DFT results

TaWO4 in Cmmm, (010) face, 3.5 Å thick by PBE (remark: doubtful) => density of states within about 0.2 eV of the Fermi level 0.473 states/eV per atom
Be3Ni in I4/mmm, (100) surface, 7.8 Å film by PBE => density of states within about 0.2 eV of the Fermi level 0.308 states/eV per atom
gamma′-NbCo3, (111) face, 8.3 Å thick by PBEsol => density of states within about 0.2 eV of the Fermi level 1.610 states/eV per atom
MoFe2B4 in Immm, (001) face, 18.8 Å thick by PBEsol => density of states within about 0.2 eV of the Fermi level 0.514 states/eV per atom, spin polarisation near the Fermi level -54.57 %, largest spin moment on one atom 1.633 μB
ordered CoSi0.25Ge0.75 in Cm by PBEsol => density of states within about 0.2 eV of the Fermi level 0.520 states/eV per atom, shear modulus (Hill average) 97.79 GPa, Young's modulus (Hill average) 248.2 GPa
Zr2GaBi in Amm2 by PBE => density of states within about 0.2 eV of the Fermi level 0.363 states/eV per atom, mean Fermi velocity 3.733 10⁵ m/s
CoAuGe2 in Pmn2_1, (100) face, 3.6 Å thick by PBE => density of states within about 0.2 eV of the Fermi level 0.622 states/eV per atom
Ti3CN2 in Immm by LDA => density of states within about 0.2 eV of the Fermi level 0.357 states/eV per atom
WTeSe in Pm, two-dimensional crystal, 3L by r²SCAN+rVV10 (remark: doubtful) => density of states within about 0.2 eV of the Fermi level 0.131 states/eV per atom
Fe4Ni in C2/m by LDA => density of states within about 0.2 eV of the Fermi level 0.881 states/eV per atom, spin polarisation near the Fermi level -48.72 %, largest spin moment on one atom 2.598 μB
ZrTi4N5 in I4/m, (001) surface, 6.4 Å film by PBE (remark: doubtful) => density of states within about 0.2 eV of the Fermi level 0.450 states/eV per atom
ruthenium (Ru), slab model of the (0001) surface, ≈11 Å thick, Ru → Ir substitution at the outermost Ru sites by LDA (VWN) => density of states within about 0.2 eV of the Fermi level 1.091 states/eV per atom
IrAl3 in Pm-3m, (111) surface, 13.3 Å film by revPBE (remark: doubtful: the k-mesh, or the interpolation on it, may be too coarse) => density of states within about 0.2 eV of the Fermi level 0.295 states/eV per atom
NiCuAl in I4mm, (110) face, 12.3 Å thick by PBEsol => density of states within about 0.2 eV of the Fermi level 0.449 states/eV per atom
copper gallium telluride (CuGaTe2) in R-3m, (11-20) face, 8.1 Å thick by PBE => density of states within about 0.2 eV of the Fermi level 0.453 states/eV per atom
AgCu2Sn in P-6m2, (11-20) face, 8.1 Å thick by r2SCAN (remark: doubtful: the cells may differ in a second way, such as a distortion that only some of them made, so their differences needn't come from the stated change) => density of states within about 0.2 eV of the Fermi level 0.255 states/eV per atom